RPBE on r2SCAN geometries gives solute Sc atoms in Hf [P6₃/mmc] (remark: the same calculation in r2SCAN missed its lab check on differences between solutes) an equilibrium activation energy of diffusion by vacancies, from its most stable site of 3.23 eV.